DFT results

RPBE predicts that c-Hf3N4 (+2% biaxial strain parallel to (111)) has an electron effective mass of 0.42 m_e.
BLYP gives Ge2ZrTiO6 in Fm-3m, #225 an electron effective mass of 0.30 m_e.
GLLB-SC predicts that SnSi4Ge5 in I-4 (+0.5% uniaxial strain along [001]) has an electron effective mass of 0.27 m_e.
PBE predicts that c-HfO2 has an electron effective mass of 0.85 m_e.
Experiment gives CdIn2Se4 (P-42m) an electron mass of 0.15 m_e (α, 300 K, thermoelectric power). PBEsol predicts that CdIn2Se4 in P-42m, #111 has an electron effective mass of 0.11 m_e.
PBEsol predicts that SrSc2TiO6 in R32 has an electron effective mass of 1.06 m_e.
PBEsol predicts that MgZnSe2 in Cm, #8 (-1.6% biaxial strain parallel to (100)) has an electron effective mass of 0.15 m_e.
LDA gives CdPbO2 in P4mm (remark: doubtful) an electron effective mass of 0.72 m_e.
mBJ predicts that buetschliite (K2CaC2O6) (biaxially strained by +3% in the (0001) plane, cell otherwise fixed) (remark: doubtful) has an electron effective mass of 1.50 m_e.
LDA gives Si3Ge3N8 in Pm, #6 (+1% biaxial strain parallel to (001)) an electron effective mass of 0.42 m_e.
PBE gives CdZnTe2 in R3m, #160 (+1% biaxial strain parallel to (0001)) an electron effective mass of 0.06 m_e.
GLLB-SC predicts that InGa5N6 in Cm, #8 (uniaxial [100] strain of +3%) has an electron effective mass of 0.16 m_e.
PW91 predicts that BeCd2S2Se in P3m1, #156 has an electron effective mass of 0.16 m_e.
SCAN predicts that vacancy-ordered double perovskite Cs2PtCl6 (uniaxial [111] strain of -0.5%) has an electron effective mass of 0.86 m_e.
PBEsol predicts that In2Ga2P3As in Pmm2, #25 (uniaxial [100] strain of +1%) has an electron effective mass of 0.05 m_e.
LDA gives ZnAl2Se4 in I-4, #82 (uniaxial [001] strain of -3%) an electron effective mass of 0.17 m_e.